Task: estimate the r2SCAN+rVV10 on rev-vdW-DF2 geometries result for an ordered monolayer of the sulfonic acid C4H10O3S (R-SO3H → RSO3* + H*, R = butyl, H* on a surface anion) on uncoated RuO2(110) substrate (remark: not checked against measurements; r2SCAN+rVV10's magnetism here may be an artefact; a small difference, which magnifies errors; at one density or more, not every molecule is bonded to the surface; at one density or more, without spin, though the layer may be magnetic).
Answer: differential reaction energy per molecule from 3.40 to 5.10 molecules/nm² (negative = favorable) -0.8 eV